| Compound | Symmetry | System | Functional | Remark | Result |
|---|---|---|---|---|---|
| SnZnTe2 | - | neutral Te vacancy (next to 3 Zn) in a sheet, 36-atom cell, from the pure elements | r2SCAN+SOC | doubtful: it includes the strain energy of another functional's geometry | defect formation energy 2.79 eV |
| (110)-oriented MnRh<sub>2</sub>Al surface | Fm-3m | 4.2 Å film | r2SCAN+SOC | - | calculated band gap 0.00 eV |
| Nb<sub>6</sub>Mn<sub>5</sub>Ru | Immm | neutral vacancy on the niobium sublattice (VNb) (next to 6 Mn, 6 Nb and 2 Ru), 24-atom cell | r2SCAN meta-GGA | - | mean outward shift of the defect site's first shell of neighbours -0.005 Å; largest shift of a host atom 0.132 Å |
| (100)-oriented CaCuAl surface | Pnma | 3.5 Å film | HSE06 hybrid DFT | doubtful | work function 3.11 eV |
| (11-20)-oriented Nb<sub>4</sub>AuAlC<sub>2</sub> surface | P-6m2 | 6.2 Å film | GGA-PBEsol | doubtful: the cells may differ in a second way, such as a distortion that only some of them made, so their differences needn't come from the stated change | density of states within about 0.2 eV of the Fermi level 0.529 states/eV per atom |
| (10-10)-oriented Y<sub>3</sub>AsS<sub>2</sub> surface | P-3m1 | 13.6 Å film | vdW-DF2 | - | work function 3.18 eV |
| Y<sub>4</sub>BSe<sub>2</sub>S | Cmmm | - | HSE06 hybrid DFT | - | transverse speed of sound in a polycrystal 3.289 km/s; elastic Debye temperature 385.1 K |
| Sc<sub>5</sub>InAl<sub>2</sub> | I4/mcm | neutral vacancy on the scandium sublattice (VSc) (12-fold site), 32-atom cell | r2SCAN meta-GGA | - | mean outward shift of the defect site's first shell of neighbours -0.093 Å; largest shift of a host atom 0.581 Å |